Calculated properties

According to r²SCAN, LiBe2AlS4 (I-4) (remark: without LO-TO splitting) has a highest Γ-point phonon frequency of 568 cm-1.

According to DD-RSH-CAM with spin-orbit coupling, LiTl2InF6 (Fm-3m) has a calculated E_gap of 6.72 eV.

At the r²SCAN, harmonic level, trigonal BaHHgSb (P3m1) (element: Ba) shows a lowest Γ-point optical phonon frequency (r2SCAN, negative if imaginary) of 74 cm-1, a r2SCAN maximum zone-center phonon frequency without the nonanalytic correction of 1019 cm-1, a lowest r2SCAN vibrational frequency among modes that double the unit cell (negative for an imaginary mode) of 28 cm-1, a r2SCAN most negative phonon frequency (0 if no imaginary modes) of 0 cm-1, an ω_max (r2SCAN) of 1133 cm-1 and an average phonon frequency (r2SCAN) of 257 cm-1.

At the r²SCAN+rVV10 with independent particles and HSE06's gap, where absorption reaches 1 per μm level, monoclinic As2Au2CuK3 (C2/m) (remark: by direct transitions alone, 0.07 eV above the indirect gap) shows a photon energy at α = 1 × 10⁴ cm⁻¹ of 1.46 eV.